Computed values

| Formula | Case | Functional | Remark | Result |
|---|---|---|---|---|
| pristine (110) facet of Mo | ordered monolayer of the thiol C11H24OS (R-SH → RS* + ½ H2, R = 11-hydroxyundecyl), surface density 4.09 molecules per nm², 2 in each cell | r2SCAN+rVV10 on rev-vdW-DF2 geometries | this kind of calculation missed its lab check; such changes were mostly too negative | work function shift ΔΦ on coating -3.17 eV |
| Cu self-diffusion along the Σ19 (331)[1-10] symmetric tilt grain boundary in fcc Cu | - | DFT-PBEsol | the same calculation in r2SCAN missed its lab check | V_Cu migration barrier along [1-10] 0.31 eV; V_Cu migration barrier along [11-6] 0.36 eV; Cu self-interstitial migration energy along [1-10] 0.36 eV; Cu self-interstitial migration energy along [11-6] 0.51 eV |
| wurtzite BeO | v_Be-mediated Cu_Be diffusion, path: the lowest for long-range travel within one plane, charge -2 | DFT-r2SCAN | a rival form or path lies close; the supercell may bias an open shell's anisotropy; not checked against measurements | strain derivative of the migration barrier for biaxial strain in the (001) plane (tensile positive) -69 meV/%; minimum strain derivative of the migration barrier over orientations, uniaxial stress along [100] (tensile strain positive) -86 meV/%; maximum strain derivative of the migration barrier over orientations, uniaxial stress along [100] (tensile strain positive) 48 meV/% |
| β-phase Si3N4 (0001) surface with areal densities of 6.0 NH2/nm² and 6.0 NH/nm² | band of the symmetric N-H stretch of weakly hydrogen-bonded NH2 bonded to Si (one mode per cell) at the reacting site after the step N-H* + HfCp(NMe2)3 → N-Hf(C5H5)(NMe2)2* + HNMe2, 1.5 nm² supercell | r2SCAN+rVV10 | such values missed their lab check in r2SCAN+rVV10; the product may have lower forms; rough for a hydrogen-bonded group | anharmonic vibrational frequency in the Morse approximation 3331 cm⁻¹ |